- Lu2TiO5 (C2/c), neutral Lu vacancy defect (Vac_Lu), 32 atoms/cell: DFT-r2SCAN total magnetization of the cell 3 μB, max. atomic spin moment m_s 0.778 μB
- 6H-Ba3SrTa2O9, N atom occupying an O lattice site (N_O) (5-fold site), on 1 of 18 sublattice sites: DFT-PBEsol total magnetization of the cell 1 μB, max. atomic spin moment m_s 0.625 μB
- FrCdCl3 (Pm-3m), neutral Fr vacancy, 40-atom cell: DFT-PBEsol (remark: doubtful) total magnetization of the cell 1 μB
- TiRuO3 (R-3), neutral Ru vacancy, 40-atom cell: DFT-PBEsol total magnetization of the cell 2 μB, max. atomic spin moment m_s 0.264 μB
- Na2HOBr (P21/m), neutral Br vacancy defect (Vac_Br), 30 atoms/cell: DFT-PBEsol (remark: doubtful: the moment doesn't fit the electron count, so bands are partly filled on this k-mesh) total magnetization of the cell 0.889 μB, max. atomic spin moment m_s 0.014 μB
- monoclinic NaOH (P21/m), neutral H vacancy defect (Vac_H), 24 atoms/cell: WC total magnetization of the cell 1 μB, max. atomic spin moment m_s 0.470 μB
- DyCoIn5 (P4/mmm), Cd atom occupying an In lattice site (Cd_In) (12-fold site), on 1 of 20 sublattice sites: DFT-r2SCAN (remark: doubtful) total magnetization of the cell 18.45 μB
- thortveitite-type In2Ge2O7 (C2/m), Ru atom occupying an In lattice site (Ru_In), on 1 of 6 sublattice sites: r²SCAN+D3(BJ) total magnetization of the cell 1 μB, max. atomic spin moment m_s 0.719 μB
- PtS2O8 (C2/m), Al atom occupying a Pt lattice site (Al_Pt), on 1 of 4 sublattice sites: r²SCAN+D3(BJ) total magnetization of the cell 1 μB, max. atomic spin moment m_s 0.216 μB
- wurtz-stannite Ag2CdGeS4, P atom occupying a S lattice site (P_S) (site 1 of 3), on 1 of 16 sublattice sites: DFT-r2SCAN total magnetization of the cell 1 μB, max. atomic spin moment m_s 0.305 μB
- AgCu2PS4 (Pmn21), Fe atom occupying a P lattice site (Fe_P), on 1 of 4 sublattice sites: DFT-r2SCAN total magnetization of the cell 3 μB, max. atomic spin moment m_s 3.154 μB
- NiTa2O6 (P42/mnm), Ag substituting for Ta, 1 in 8: DFT-PBEsol (remark: doubtful: the moment doesn't fit the electron count, so bands are partly filled on this k-mesh) total magnetization of the cell 5.708 μB, max. atomic spin moment m_s 1.520 μB
- KNaEuNbO5 (P4/nmm), W atom occupying a Nb lattice site (W_Nb), on 1 of 4 sublattice sites: DFT-r2SCAN total magnetization of the cell 25 μB, max. atomic spin moment m_s 6.246 μB
- MgMnAu14 (P4/mmm), neutral O interstitial, 32-atom cell: DFT-HSE06 (remark: doubtful) total magnetization of the cell 9.617 μB
- CaHBr2 (P-1), Te atom occupying a Br lattice site (Te_Br) (site 2 of 2), on 1 of 16 sublattice sites: DFT-r2SCAN total magnetization of the cell 1 μB, max. atomic spin moment m_s 0.640 μB
- Ga6AlSb7 (Cm), neutral Sb-on-Ga antisite defect (Sb_Ga) (site 4 of 6), 42 atoms/cell: DFT-PBEsol (remark: doubtful) total magnetization of the cell 0.444 μB, max. atomic spin moment m_s 0.044 μB
- Y2Se3 (C2/m), neutral Se vacancy defect (Vac_Se) (site 2 of 2), 30 atoms/cell: WC (remark: doubtful: the moment doesn't fit the electron count, so bands are partly filled on this k-mesh) total magnetization of the cell 1.229 μB, max. atomic spin moment m_s 0.272 μB
- Be3ZnTe4 (P-43m), Ga atom occupying a Be lattice site (Ga_Be), on 1 of 12 sublattice sites: WC total magnetization of the cell 0.925 μB, max. atomic spin moment m_s 0.181 μB
- InGa6AlN8 (P3m1), neutral interstitial N (N_i), 48 atoms/cell: DFT (LDA) total magnetization of the cell 1 μB, max. atomic spin moment m_s 0.439 μB
- KLaGeSe4 (P21), neutral Ge-on-Se antisite defect (Ge_Se) (site 1 of 4), 28 atoms/cell: PBEsol+SOC total magnetization of the cell 1.993 μB, max. atomic spin moment m_s 0.517 μB, magnitude of the largest atomic orbital magnetic moment 0.009 μB
- Cd5HgTe6 (R3), neutral Cd vacancy defect (Vac_Cd) (site 2 of 3), 24 atoms/cell: PBEsol+D3 (remark: doubtful: the moment doesn't fit the electron count, so bands are partly filled on this k-mesh) total magnetization of the cell 1.095 μB, max. atomic spin moment m_s 0.088 μB
- Fischer's salt (K3CoN6O12), neutral N vacancy defect (Vac_N), 44 atoms/cell: BEEF-vdW total magnetization of the cell 1 μB, max. atomic spin moment m_s 0.404 μB
- HfZr3O8 (Cm), neutral Zr vacancy defect (Vac_Zr) (site 3 of 3), 36 atoms/cell: GAM total magnetization of the cell 1.992 μB, max. atomic spin moment m_s 0.624 μB
- SnGe3O8 (Pmmm), N substituting for O (site 3 of 4), 1 in 32: DFT-r2SCAN total magnetization of the cell 1 μB, max. atomic spin moment m_s 0.683 μB
- rhombohedral double perovskite Ba2BiTaO6, W atom occupying a Ba lattice site (W_Ba), on 1 of 6 sublattice sites: vdW-DF-cx total magnetization of the cell 2.001 μB, max. atomic spin moment m_s 1.469 μB
- AgGaP2Se6 (P-31c), Cd substituting for Ga, 1 in 4: rev-vdW-DF2 total magnetization of the cell 0.934 μB, max. atomic spin moment m_s 0.119 μB
- GeNO2 (Pm), Ga atom occupying a Ge lattice site (Ga_Ge) (site 2 of 2), on 1 of 8 sublattice sites: DFT (LDA) total magnetization of the cell 1 μB, max. atomic spin moment m_s 0.345 μB
- RbInW2O8 (P-3m1), Ta atom occupying a W lattice site (Ta_W), on 1 of 6 sublattice sites: DFT-PBEsol total magnetization of the cell 1 μB, max. atomic spin moment m_s 0.441 μB
- Na2NiO2 (Cmc21), Cr substituting for Ni, 1 in 6: r²SCAN+rVV10 total magnetization of the cell 4 μB, max. atomic spin moment m_s 3.000 μB
- Ca2MnI6, neutral Mn vacancy defect (Vac_Mn) in a sheet, 36 atoms/cell: DFT-PBEsol total magnetization of the cell 13 μB, max. atomic spin moment m_s 4.080 μB
- Ga8Te3Se4S (P1), P atom occupying a Se lattice site (P_Se) (site 3 of 4), on 1 of 8 sublattice sites: TASK (remark: doubtful: the moment doesn't fit the electron count, so bands are partly filled on this k-mesh) total magnetization of the cell 0.556 μB, max. atomic spin moment m_s 0.057 μB
- orthorhombic InS (Pnnm), Pd substituting for In, 1 in 16: DFT-r2SCAN (remark: doubtful: it relaxed to a cell whose proportions differ from the given one's by over 8%) total magnetization of the cell 1 μB, max. atomic spin moment m_s 0.504 μB